| crystal | symmetry | case | experiment | method | result |
|---|---|---|---|---|---|
| BaRuP | P4/nmm | - | - | DFT (r2SCAN) | cell parameter a 4.057 Å; unit cell dimension c 10.00 Å; density 5.434 g cm⁻³; average nearest-neighbor distance 2.665 Å; average bond length from P to its 4 closest atoms 2.331 Å |
| chalcopyrite AgAlS2 | - | - | a = 5.707, c = 10.28 Å (chalcopyrite, 298 K) | hybrid DFT (HSE06) | cell parameter a 5.742 Å; unit cell dimension c 10.39 Å |
| stannite CdCu2SiTe4 | - | Zr on the Cu site, site fraction 1/8 | - | DFT (r2SCAN) | cell parameter a 6.189 Å; unit cell dimension c 12.09 Å; avg. dopant–NN distance (4 neighbors) 2.778 Å; change in average atomic volume 3.382 % |
| Al3AsGa5Sb7 | Pmm2 | - | - | DFT (r2SCAN) | cell parameter a 4.331 Å; cell parameter along the b axis 8.673 Å; unit cell dimension c 12.04 Å |